Ga2O3 in the amorphous state, Ga atom (bonded to 4 O; 2.74 Å from the defect) at an O vacancy (charge 0; the missing O was bonded to 3 Ga; nearest metals Ga at 1.6 Å, Ga at 1.6 Å, Ga at 2.7 Å, Ga at 3.1 Å and Ga at 3.6 Å); DFT (r2SCAN) (remark: such values missed their lab check; a learned potential made the glass); quadrupole coupling C_Q of ⁷¹Ga: -10.7 MHz; field-gradient asymmetry η: 0.23
Sn–O bond-breaking step in the wet etching of SnO2 (modeled by the Sn(OH)3-OSn(OH)3 cluster) by aqueous HO2⁻ with retention of the etchant's O–O bond, 3 further explicit waters, etchant at 1 mol/L, a path on which the metal first binds the new group; LC-ωPBE-D3(BJ)/SMD//B3LYP-D4 (remark: this method missed its lab check; in ωB97M-V/SMD it lies below a neighboring minimum, so is no barrier from that side; includes the metal's uptake of water; the metal may hold too few waters; forms with a further bridge, which can be much lower, were left out); Gibbs energy of the second transition state relative to the separated reactants (H transfer, 25 °C): -145.4 kJ/mol
ordered Hf0.5Zr0.5O2 (space group Pc, No. 7), Si_Hf-C_O complex, polar orthorhombic phase, Hf and Zr in alternate (001) planes, charge +1, spin 1/2, on the O site with 2 Hf and 1 Zr at a mean 2.11 Å, about C1 symmetry, nucleus: O with 1 C at 1.44 Å, 1 Hf at 2.13 Å and 2 Zr at 2.26 to 2.87 Å, 1.44 Å from the atom with the most spin; PBEsol on HSE06 geometries; isotropic ¹⁷O hyperfine coupling a: -1.49 MHz; axial ¹⁷O hyperfine coupling b (A∥ = a + 2b): -13.5 MHz; quadrupole coupling eQVzz/h of ¹⁷O: -7.10 MHz; net spin on the atom (in its Voronoi cell): 0.083 electrons
clean Co(0001), Si atom (in C5H16NSi2; bonded to N and 2 C, and to Co of the surface) of reacted SiMe3(NHSiMe3) (split into C5H16NSi2 (on Co) and CH3 (on Co)), coverage 0.68 per nm²; r2SCAN ΔSCF on r2SCAN+rVV10 geometries (remark: not checked against measurements; other products may be lower); core-level Si 2p3/2 binding-energy shift (relative to Si bonded to N and 3 C in gaseous SiMe3(NHSiMe3), after adding the adsorbate-free surface's work function): -1.08 eV; initial-state part of the Si 2p3/2 shift (relative to Si bonded to N and 3 C in gaseous SiMe3(NHSiMe3), after adding the adsorbate-free surface's work function): 1.68 eV; final-state (screening) part of the Si 2p3/2 shift (relative to Si bonded to N and 3 C in gaseous SiMe3(NHSiMe3), after adding the adsorbate-free surface's work function): -2.76 eV
β-Si3N4(0001) terminated with 6.0 NH2 and 6.0 NH groups per nm², reaction N-H* + Ga(NMe2)3 → N-Ga(NMe2)2* + HNMe2 (first ligand exchange), 1.50 nm² cell; r2SCAN+rVV10 (remark: not checked against measurements); adsorption energy before reaction (negative if bound): -1.23 eV; reaction energy (from the separated reactants to the separated products): -0.41 eV; reaction energy (from the separated reactants to the separated products, at the best site found): -0.84 eV; reaction energy (from the separated reactants to the adsorbed products, before desorption): -1.66 eV; desorption energy of the gaseous product: 1.25 eV
amorphous In-Zn-O with In:Zn = 2:1, O atom (neighbours Zn at 2.06 Å (which has 4 O), In at 2.12 Å (5 O), In at 2.17 Å (6 O), In at 2.37 Å (6 O)), defect-free, quenched sample 6, 1 eV broadening, energy scale calibrated to ZnO's measured peak; r2SCAN with a full core hole (remark: such values missed their lab check; a learned potential made the glass); onset of the O K-edge absorption (where the cross-section reaches 0.25 Mb): 531.50 eV; centroid of the O K-edge absorption (over 528 to 548 eV): 538.20 eV; peak energy of the O K-edge absorption (1st of 4 peaks): 533.3 eV; peak energy of the O K-edge absorption (2nd of 4 peaks): 536.9 eV; peak energy of the O K-edge absorption (3rd of 4 peaks): 541.8 eV; peak energy of the O K-edge absorption (4th of 4 peaks): 545.5 eV
In2O3 in the amorphous state, H atom (of a hydroxyl; nearest O at 0.978 and 1.97 Å; its O has In at 2.15 Å (which has 6 O), In at 2.20 Å (6 O), In at 2.29 Å (6 O)) at interstitial H (charge -1; as a hydroxyl; nearest metals In at 2.6 Å, In at 2.7 Å, In at 2.7 Å, In at 2.7 Å and In at 2.9 Å); HSE06 on r2SCAN geometries (remark: such values missed their lab check, which had only other elements; a learned potential made the glass; it may ionize in a larger cell; metals trap two of the electrons, and in HSE06 such forms are almost never as stable as charge +1); quadrupole coupling C_Q of ²H: 0.252 MHz; field-gradient asymmetry η: 0.08
Ir (space group Fm-3m, No. 225), (111) cleavage through a layer of interstitial H, 31.27 H per nm² or 2 per primitive cell of the plane, neutral cell, cut between atomic planes 2.22 Å apart; DFT (r2SCAN) (remark: the guests by themselves already part the crystal); rigid separation energy (at a rigid opening of 0.25 Å): 0.008 J/m²; rigid separation energy (at a rigid opening of 0.45 Å): 0.027 J/m²; rigid separation energy (at a rigid opening of 0.58 Å): 0.041 J/m²; rigid separation energy (at a rigid opening of 0.65 Å): 0.049 J/m²; rigid separation energy (at a rigid opening of 0.9 Å): 0.075 J/m²; rigid separation energy (at a rigid opening of 1.4 Å): 0.115 J/m²
α-Al2O3 (space group R-3c, No. 167), point defect Rh_Al, charge -2, spin 1, about C3 symmetry, nucleus: Rh with 6 O at 2.13 to 2.27 Å, part of the defect and with the most spin; hybrid DFT (HSE06) (remark: transition-metal guests' couplings missed their lab check; the orbital term is left out, and may be large); isotropic ¹⁰³Rh hyperfine coupling a: 68.0 MHz; axial ¹⁰³Rh hyperfine coupling b (A∥ = a + 2b): 1.47 MHz
amorphous hydrogenated silicon-rich nitride (SiN:H) with 13 atomic percent hydrogen (simulation cell Si52N56H16), reaction Si-N + HCl → Si-Cl + H-N of one molecule with one Si-N bond, at one 1.76 Å bond picked for a low transition state, with the attacked Si bonded to 3 N and 1 Si, and the leaving N to 3 Si at angles of 106° and 117° to the bond; PBE0-D3(BJ) on r2SCAN+rVV10 geometries (remark: barely checked against measurements; the glass is a bond-switching model; probably about 0.2 eV too low, to judge by coupled cluster on molecules; the highest of 2 saddles; the attacked bond doesn't fully break); transition-state energy (relative to the free gas and the empty glass): -0.25 eV; activation barrier (from the molecule's lowest state beside the bond): 0.22 eV
the gas-phase dissociative electron attachment e⁻ + RuH(hfac)(CO)2 → Ru(hfac)(CO)2⁻ + H, hfac: hexafluoroacetylacetonato; r2SCAN-D4//ωB97X-D3(BJ) (remark: not checked against measurements); thermochemical threshold energy at 0 K: 0.13 eV
gas-phase ion-pair formation e⁻ + As(NH2)(OtBu)2 → As(OtBu)2⁺ + NH2⁻ + e⁻; PBE0-D3(BJ)//ωB97X-D3(BJ) (remark: not checked against measurements); thermochemical threshold energy at 0 K: 8.86 eV
amorphous In-Ga-O with In:Ga = 1:5, O atom (neighbours Ga at 1.84 Å (which has 4 O), Ga at 1.85 Å (5 O), In at 2.24 Å (5 O)), defect-free, quenched sample 3, 1 eV broadening, energy scale calibrated to ZnO's measured peak; r2SCAN with half a core hole (remark: not checked against measurements; a learned potential made the glass); peak cross-section of the O K-edge absorption (1st of 4 peaks): 1.24 Mb; peak cross-section of the O K-edge absorption (2nd of 4 peaks): 1.00 Mb; peak cross-section of the O K-edge absorption (3rd of 4 peaks): 0.76 Mb; peak cross-section of the O K-edge absorption (4th of 4 peaks): 0.51 Mb
surface step Zr(CH3)I3* + H* → ZrI3* + CH4* on the Al-terminated (110) surface of D0_23 ZrAl3; rev-vdW-DF2 (remark: this method missed its lab check); activation barrier from the separately adsorbed reactants: 0.90 eV
GeO2 in the amorphous state, one triplet O2 molecule, at one cell's bottleneck, in a ring of 11 Ge and 11 O atoms, centred 1.84 Å from the nearest atom of the undisturbed glass, closest contact O to O 2.43 Å, at the transition state; r2SCAN+rVV10 (remark: a learned potential made the glass; the search can miss sites where the gas takes an electron or reacts; the barrier is only a lower bound for its path); harmonic wavenumber of the guest with the glass held still (highest mode): 1590 cm-1; harmonic wavenumber of the guest with the glass held still (2nd highest mode): 280 cm-1; harmonic wavenumber of the guest with the glass held still (3rd highest mode): 200 cm-1; harmonic wavenumber of the guest with the glass held still (4th highest mode): 150 cm-1; harmonic wavenumber of the guest with the glass held still (5th highest mode): 110 cm-1
C on As's site with added H near the interface of Al2O3 on As-terminated In0.5Ga0.5As(001), 3.8 Å into the In0.5Ga0.5As from interface 1, the upper As-terminated (001) face of In0.5Ga0.5As against Al2O3; hybrid DFT (HSE06) (remark: one site in one model); net spin moment (charge state -2): 0.00 μB